| formula | system | functional | remark | zero-point energy contribution to the forward reaction barrier for hydrogen (¹H) [eV] | ΔE_ZPE‡ (forward, D) [eV] | zero-point vibrational energy correction to the reverse activation barrier, ordinary hydrogen (¹H) [eV] | ΔZPE of the reverse barrier with deuterium [eV] | ΔZPE of reaction for H [eV] | zero-point energy contribution to ΔE of reaction, with deuterium [eV] |
|---|---|---|---|---|---|---|---|---|---|
| Ga dangling bond back-bonded to three N atoms near the interface of SiO2 on the polar faces of Al0.25Ga0.75N | 0.6 Å into the Al0.25Ga0.75N from interface 1, the metal face, (0001), of Al0.25Ga0.75N against SiO2, total charge 0, reaction: among the atoms of Ga• + NH3, a step that breaks Ga-N and N-H and forms Al-N and Ga-H | r²SCAN | one path at one site in one model; a more direct path may be much lower; an end point may not be fully relaxed; the top is that of another move than the named bonds'; more than one step, with one saddle converged; the path dips below its end; only H's modes are counted, with one too many at the saddle; not checked against measurements | -0.014 | -0.010 | 0.127 | 0.090 | -0.141 | -0.100 |